Simulation summary

1. gas-phase dissociative ionization e⁻ + Al(NMe2) → Al⁺ + NMe2 + 2 e⁻: B2GP-PLYP-D3(BJ)//ωB97X-D3(BJ) (remark: not checked against measurements) thermochemical threshold at 0 K 9.66 eV
2. the gas-phase reaction TaCl4(OtBu) → TaCl4 + OtBu: r2SCAN-D4//PBE0-D3(BJ) (remark: not checked against measurements) bond-breaking enthalpy at 298 K 395.5 kJ mol⁻¹
3. non-crystalline In-Ga oxide of metal composition In:Ga = 1:1, In atom (bonded to 4 O and 1 H; to 5 O without the defect; 1.92 Å from the defect) at interstitial H (charge -1; as H on metal; nearest metals Ga at 1.5 Å, In at 1.9 Å, In at 3.1 Å, Ga at 3.2 Å and Ga at 3.2 Å): r²SCAN (remark: such values missed their lab check, which had only other elements; a learned potential made the glass; usually not the lowest form at this charge) ¹¹⁵In NQCC (C_Q) -201 MHz, quadrupolar asymmetry parameter ηQ 0.17
4. loss of one H atom from adsorbed CHC(C)OH to the Rh(211) surface, leaving CHC(C)O* and H*: RPBE//rev-vdW-DF2 barrier height from the adsorbed reactant to the transition state 0.79 eV
5. planar layered-hexagonal ZnO, constrained flat, clamped to the wurtzite phase's (0001) plane at 0% biaxial strain: r2SCAN+rVV10 cell volume per cation 21.74 Å^3, c/a axial ratio 1.496, σ∥ (mean in-plane stress, tensile positive) -21.2 GPa
6. single Cl-for-O substitution in an amorphous oxide with cation composition In:Ga:Zn = 1:3:2, at an O site originally bonded to Ga at 1.79 Å, Zn at 1.94 Å, Zn at 2.10 Å, In at 2.41 Å, Fermi level at the conduction band minimum, against ½Cl2 and ½O2: r²SCAN (remark: a learned potential made the glass; not checked against measurements; one site in one model) ΔEf (charge +1) 2.23 eV
7. Be-doped monoclinic HfO2 (P21/c) with Be on 3.12% of cation sites and charge-compensating vacancies on 1.56% of O sites, clamped to the polar phase's (111) plane at 0% biaxial strain, in its own lowest orientation, one quasi-random Hf31BeO63 cell: r2SCAN+rVV10 (remark: the monoclinic phase is strongly distorted) Born effective charge Z* of Be (average) 1.99 e, Born effective charge Z* of Hf (average) 5.16 e, Born effective charge Z* of O (average) -2.57 e
8. rocksalt-structured AlN with 12.5% of its cation sites taken by Ca and 12.5% by Hf, stress-free, one quasi-random Al36Ca6Hf6N48 cell: GGA-PBEsol (remark: the same calculation in r2SCAN+rVV10 missed its lab check) energy referenced to the wurtzite polymorph 155.4 meV per formula unit